DFT results

r²SCAN gives the point defect Ce_Si in zinc-blende GeSi (F-43m, #216) a nearest-neighbor Ce-Ge distance (charge state +1) of 2.72 angstrom, a Ce dopant offset from the lattice site at q = +1 of 1.15 angstrom, a nearest-neighbor Ce-Ge distance (charge state -1) of 2.78 angstrom and a Ce dopant offset from the lattice site at q = -1 of 1.14 angstrom.